Computed values

hexagonal Ba₅Zn₆ in P6̄m2, #187 / HSE06 hybrid DFT / lowest optical phonon at the zone centre (negative if imaginary): 40.55 cm⁻¹
monoclinic CaMg₂S₃ in C2/m, #12 / DFT (PBEsol) / bulk modulus: 71 GPa
tetragonal Rh₂ScTe₂Yb in P4̄m2, #115, under biaxial strain of +1% in the (001) plane / r2SCAN meta-GGA (remark: doubtful: two programs disagree under PBEsol) / density of states within about 0.2 eV of the Fermi level: 0.548 states/eV per atom / energy relative to the unstrained cell: 2.312 meV/atom
CaInVF6 in P312 / SevenNet-l3i5 (machine-learned potential) / volume: 19.0 Å³ per atom
Ni2SnSb in Amm2 / DFT-LDA (remark: doubtful: it includes the strain energy of another functional's geometry) / formation energy: -0.12 eV per atom
Rb4BeAsP in R3m / PET-OMAD-S (machine-learned potential) / volume: 36.2 Å³ per atom
cubic Ba₂FeO₆Pb in Fm3̄m, #225, at a pressure of 6 GPa / DFT (PBEsol) (remark: not the ground state) / density of states within about 0.2 eV of the Fermi level: 0.199 states/eV per atom / spin polarisation near the Fermi level: -57.21 % / largest spin moment on one atom: 2.578 μB
tetragonal GdScSi in I4/mmm, #139, under biaxial strain of +1.5% in the (001) plane / r2SCAN meta-GGA / magnetic moment: 2.69 μB per atom
Na2SnSeTe in P21/m / BLYP (remark: doubtful: it includes the strain energy of another functional's geometry) / formation energy: -0.81 eV per atom
rhombohedral AgCaITe in R3̄m, #166 / r2SCAN meta-GGA / electron effective mass: 0.30 electron masses
rhombohedral AsNaO₆Sc₂ in R3, #146 / DFT (PBEsol) / density: 4.151 g/cm³ / mean distance to the nearest neighbour: 1.938 Å / lattice constant a: 5.263 Å / lattice constant c: 14.20 Å / mean distance from the As site to its 6 nearest neighbours: 1.866 Å
beta-O in R-3m, at 1 GPa / HSE06+D3 / largest spin moment on one atom: 0.831 μB